Simulation summary

At the harmonic transition-state theory on r2SCAN+rVV10//rev-vdW-DF2 level, the dissociation step *CH2CO → *CH2 + *CO on the (111) facet of Mo (remark: the same calculation in rev-vdW-DF2 missed its lab check on barriers) shows a log10 of the forward rate constant in s⁻¹ at 200 °C of 8.3, a log10 of the forward rate constant in s⁻¹ at 300 °C of 9.1, a log10 of the forward rate constant in s⁻¹ at 400 °C of 9.7, a base-10 logarithm of the per-site reverse rate constant in s⁻¹ at 300 °C and unit coverages of 7.9 and a log10 of the reactive sticking probability at 300 °C of 0.0.
At the harmonic transition-state theory on RPBE//rev-vdW-DF2 level, the reaction CHCHCHCCHCO* + O* → CCHCHCCHCO* + OH* on Ir(111) shows a log10 k_fwd (s⁻¹ per site, unit coverages) at 200 °C of -1.1, a log10 k_fwd (s⁻¹ per site, unit coverages) at 300 °C of 1.5, a log10 k_fwd (s⁻¹ per site, unit coverages) at 400 °C of 3.4 and a base-10 logarithm of the per-site reverse rate constant in s⁻¹ at 300 °C and unit coverages of 1.1.
At the harmonic transition-state theory on RPBE//rev-vdW-DF2 level, the decomposition of surface-bound H2O to surface-bound OH and H on Rh(111) with 11.9 coadsorbed O atoms per nm² (in-plane cell area 1.01 nm²) shows a log10 of the forward rate constant in s⁻¹ at 200 °C of -2.9, a log10 of the forward rate constant in s⁻¹ at 300 °C of -0.2, a log10 of the forward rate constant in s⁻¹ at 400 °C of 1.7, a base-10 logarithm of the per-site reverse rate constant in s⁻¹ at 300 °C and unit coverages of 12.2 and a log10(reaction probability per collision from the gas) at 300 °C, site blocking by the layer ignored of -14.7.
According to harmonic transition-state theory on RPBE//rev-vdW-DF2, the reaction Ru(CH2CHCHCH2)(PhEt)* + O* → Ru(PhEt)* + CH2CHCHCH2O* on Ru(10-15) (PhEt: ethylbenzene) (remark: only an estimate, as no saddle converged) has a log10 k_fwd (s⁻¹ per site, unit coverages) at 200 °C of 0.3, a log10 k_fwd (s⁻¹ per site, unit coverages) at 300 °C of 2.4, a log10 k_fwd (s⁻¹ per site, unit coverages) at 400 °C of 3.9 and a base-10 logarithm of the per-site reverse rate constant in s⁻¹ at 300 °C and unit coverages of -2.7.